Calculated properties

| formula | symmetry | functional | result |
|---|---|---|---|
| NiRh4In5 | P4/mmm | r²SCAN | single-crystal elastic constant C11 223 GPa; single-crystal elastic constant C12 122 GPa; single-crystal elastic constant C13 147 GPa; single-crystal elastic constant C33 198 GPa; single-crystal elastic constant C44 83.6 GPa; single-crystal elastic constant C66 80.2 GPa |
| Ca2TiRuO6 | P21/c | r²SCAN | product of resistivity and electron mean free path along the least favourable axis 32.8 ×10⁻¹⁶ Ω m²; spin polarization of the current -100 % |
| HfTa5C6 | C2/m | r²SCAN | wavelength of the dip in R(λ) 420 nm; reflectance at the dip minimum 26 % |
| MgCoRu2C | P4/mmm | r²SCAN | computed bandgap 0.00 eV |
| TaMo2B4 | Immm | r²SCAN | single-crystal elastic constant C11 615 GPa; single-crystal elastic constant C12 190 GPa; single-crystal elastic constant C13 184 GPa; single-crystal elastic constant C22 532 GPa; single-crystal elastic constant C23 226 GPa; single-crystal elastic constant C33 553 GPa |
| Nb3MoS6 | P6_322 | r²SCAN | Nb 4d partial density of states at the Fermi level per eV per Nb atom 0.082; Mo 4d partial density of states at the Fermi level per eV per Mo atom 0.50; S 3p partial density of states at the Fermi level per eV per S atom 0.021 |
| Li5Sn2 | R-3m | r²SCAN | mean interband ε″ (800–2500 nm) 9.2 |
| NaMgIrO4 | Imma | r²SCAN | absolute value of the nuclear quadrupole coupling constant of magnesium 6.71 MHz; highest Mg NQR frequency 1.94 MHz |
| FeIr2Ge4 | C2/m | r²SCAN | shear modulus μ 55.6 GPa; E 142 GPa; Poisson ratio 0.27; theoretical density 10.2 g/cc; bulk modulus B 103 GPa; universal elastic anisotropy index 0.59 |
| CaMg14MnO16 | P4/mmm | r2SCAN+U | average volume of calcium atoms by Bader partitioning 9.7 Å³; average volume of magnesium atoms by Bader partitioning 4.6 Å³; average volume of manganese atoms by Bader partitioning 9.1 Å³; average volume of oxygen atoms by Bader partitioning 14.3 Å³ |
| CdPa4O10 | I4/m | r²SCAN | site-projected magnetic moment of Pa 0.40 μ_B |
| InRhTeO6 | P-31c | r²SCAN | E_above_hull 0.0 meV per atom; cohesive energy of the solid 4.30 eV per atom; theoretical density 6.96 g/cc; formation enthalpy with spin-orbit coupling -1.280 eV per atom |